{"compound": "ScPdAuZn", "space_group": "F-43m", "system": "(110) surface, 13.5 Å film", "method": "PBEsol", "E_vac − EF [eV]": 4.12}
{"compound": "Ni2Mn3", "space_group": "P4/mmm", "system": "(110) facet, thickness t = 7.8 Å", "method": "PBEsol", "remark": "doubtful", "E_vac − EF [eV]": 4.67}
{"compound": "Al2YLa", "space_group": "P4/mmm", "system": "(110) facet, thickness t = 15.5 Å", "method": "r²SCAN+rVV10", "E_vac − EF [eV]": 3.05}
{"compound": "L12 Pt3Cr", "system": "(311) facet, thickness t = 3.5 Å", "method": "r²SCAN", "E_vac − EF [eV]": 4.94}
{"compound": "TlYMg", "system": "slab cut parallel to the (10-10) plane, ca. 13 Å thick, outermost thallium exchanged for aluminum", "method": "PBEsol", "E_vac − EF [eV]": 3.33}
{"compound": "ReMoS3Se", "space_group": "P2/m", "system": "two-dimensional crystal, 1 monolayer", "method": "LDA", "remark": "doubtful", "E_vac − EF [eV]": 4.84}
{"compound": "Cu6NiCo", "space_group": "R3m", "system": "(11-20) facet, thickness t = 6.2 Å", "method": "r²SCAN", "E_vac − EF [eV]": 4.41}
{"compound": "ZnAu3Y4", "space_group": "P4/mmm", "system": "(110) facet, thickness t = 5.0 Å", "method": "vdW-DF-cx", "E_vac − EF [eV]": 2.69}